A sheet of In2Si2P3Br3 was studied in mTASK (remark: doubtful), where its ionization energy equals 6.00 eV.
Within HSE06@PBE, a sheet of InGaSSe is found to have an ionization energy of 5.87 eV.
Within HSE06@PBE, a 2D sheet of BiSbSe3 is found to have an ionization energy of 5.81 eV.
Within DFT-r2SCAN, a 2D sheet of tungsten disulfide (WS2) (+1% in-plane biaxial strain) is found to have an ionization energy of 5.81 eV.
Within DFT-PBEsol, a sheet of SnInBiTe4 (remark: doubtful) is found to have an ionization energy of 5.12 eV.
Within vdW-DF-C09, a 2D sheet of zinc bromide (ZnBr2) is found to have an ionization energy of 7.03 eV.
Within WC, a sheet of Al2Si2P3Br3 (remark: doubtful) is found to have an ionization energy of 6.08 eV.
Within DFT-r2SCAN, a sheet of C3NH5I (on the lattice of C3NH5Br) is found to have an ionization energy of 6.71 eV.
Within PBE0@PBE, a sheet of Sb2Te3 is found to have an ionization energy of 5.41 eV.
A 2D sheet of Hf4ZrSe10 (+0.75% in-plane biaxial strain) was studied in DFT-PBEsol, where its ionization energy equals 5.54 eV.
A sheet of PbFBr was studied in DFT-PBEsol, where its ionization energy equals 7.05 eV.
Within r2SCAN+D4, a 2D sheet of copper(II) chloride (CuCl2) (uniaxial ΔL/L0 = -1.2% along the in-plane direction orthogonal to a shortest lattice vector) is found to have an ionization energy of 7.12 eV.
Within HSEsol, a 2D sheet of Al2TeSe (remark: doubtful) is found to have an ionization energy of 5.87 eV.
Within vdW-DF-cx, a sheet of SnInSbTe4 (remark: doubtful) is found to have an ionization energy of 5.26 eV.
A 2D sheet of Sn2SeTe (+2.4% in-plane biaxial strain) was studied in DFT-HSE06, where its ionization energy equals 4.60 eV.
Within DFT-PBEsol, a sheet of Zr3S4Se2 is found to have an ionization energy of 5.87 eV.
A 2D sheet of Sn2PtS6 was studied in DFT (LDA), where its ionization energy equals 6.51 eV.
A 2D sheet of Hg6TeS3Se2 (+0.8% in-plane biaxial strain) was studied in DFT-r2SCAN (remark: doubtful), where its ionization energy equals 5.49 eV.
Within DFT-r2SCAN, a 2D sheet of ferric chloride (FeCl3) (remark: not the ground state) is found to have an ionization energy of 7.79 eV.
Within WC, a sheet of WMoS3Te (+3.2% biaxial strain in its plane) (remark: doubtful) is found to have an ionization energy of 5.67 eV.
Within DFT-PBEsol, a 2D sheet of NbSe2Cl2 (uniaxial ΔL/L0 = +2% along the in-plane direction orthogonal to a shortest lattice vector) is found to have an ionization energy of 5.19 eV.
A 2D sheet of Pb2SeTe was studied in rMS-RPBEl, where its ionization energy equals 4.23 eV.
A 2D sheet of GaB3N2P2 (uniaxial ΔL/L0 = -1% along the in-plane direction orthogonal to a shortest lattice vector) was studied in DFT (LDA), where its ionization energy equals 5.45 eV.
Within rev-vdW-DF2, a 2D sheet of As2Sb2STe5 is found to have an ionization energy of 4.77 eV.